DFT results

Crystal & Space group & System & Method & Remark & Result & experiment \\
\hline
Hf1 S4 Sn1 & P$\bar{3}$m1, #164 & at 2 GPa & PBE+D3(BJ) & - & lowest zone-center optical phonon frequency (negative if imaginary) 34.24 cm-1; direction-averaged optical dielectric constant 8.967; long-wavelength index of refraction (isotropic average) 2.995 & - \\
Hf1 S2 & Pa$\bar{3}$, #205 & - & SevenNet-l3i5+D3(BJ) (machine-learned potential) & - & bulk modulus B$_0$ 106 GPa & Hf1 S2 (P-3m1): bulk modulus = 31.9 GPa \\
HfZr2N3 & P-3m1 & -2.4% uniaxial strain along [11-20] & r2SCAN & - & unit cell dimension a 3.216 Å; unit cell dimension c 15.99 Å; density 9.482 g/cc; mean nearest-neighbour (NN) spacing 2.250 Å; shortest Hf–neighbor distance in the first coordination shell 2.219 Å; longest Hf–neighbour distance in the first coordination sphere 2.251 Å & - \\
GeSiN2O & P21 & - & PBEsol & - & shortest Ge–neighbor distance in the first coordination shell 1.765 Å; longest Ge–neighbour distance in the first coordination sphere 1.838 Å & - \\
In1 N1 Sn2 & P6$_3$/mmc, #194 & in the unit cell of Ti$_2$InN & PBEsol & - & mean nearest-neighbour (NN) spacing 2.354 Å; mean Sn-site bond distance (CN = 3) 2.216 Å & - \\
Hf1 N3 W2 & P2/m, #10 & - & PET-OMat-S (machine-learned potential) & - & bulk modulus B$_0$ 276 GPa & - \\
TaSbO5 & Cmmm & - & r2SCAN & - & density 4.934 g/cc; mean nearest-neighbour (NN) spacing 1.899 Å; unit cell dimension a 7.456 Å; cell parameter along the b axis 9.284 Å; unit cell dimension c 7.442 Å; mean Sb-site bond distance (CN = 5) 1.907 Å & - \\
Re1 S1 Te1 & R3m, #160 & - & LDA & without LO-TO splitting & top zone-centre optical mode 390 cm-1 & - \\
Cd1 Hg1 Se2 & P$\bar{4}$m2, #115 & - & PBE+D3(BJ) & - & VRH shear modulus G 12.85 GPa; Hill-averaged Young's modulus 35.47 GPa; C$_{11}$ 71.22 GPa; C$_{12}$ 32.44 GPa; C$_{13}$ 44.61 GPa; C$_{33}$ 57.86 GPa & - \\
In4 S1 Se2 Te1 & R3m, #160 & - & r2SCAN & doubtful: it includes the strain energy of another functional's geometry & E$_f$ -0.6 eV/atom & - \\
tetragonal BaTiO$_3$ & - & ε$_{biax}$ = -3.6% in the (001) plane, all other strains zero & PET-MAD-S 1.6 (machine-learned potential) & - & energy relative to the unstrained structure 45.54 meV/atom; half-trace of the in-plane stress tensor (compression negative) -17.30 GPa & - \\
Ge1 O8 Si1 Zr2 & P$\bar{4}$m2, #115 & - & PBEsol & - & mean atomic volume 24 A^3/atom & - \\